MoS$_{8}$TiZr$_{2}$ (P2/m) | rev-vdW-DF2 | shortest distance from Mo to its first shell of neighbours 2.461 Å | longest distance from Mo to its first shell of neighbours 2.461 Å
VMo3C2 (Pc) | DFT-PBEsol | shortest distance from Mo to its first shell of neighbours 2.075 Å | longest distance from Mo to its first shell of neighbours 2.123 Å
WMo3S6Se2 (Cm) | r2SCAN+D3(BJ) | shortest distance from Mo to its first shell of neighbours 2.395 Å | longest distance from Mo to its first shell of neighbours 2.524 Å
MoN$_{2}$O$_{2}$Re (Pc) | DFT-PBE | shortest distance from Mo to its first shell of neighbours 2.020 Å | longest distance from Mo to its first shell of neighbours 2.150 Å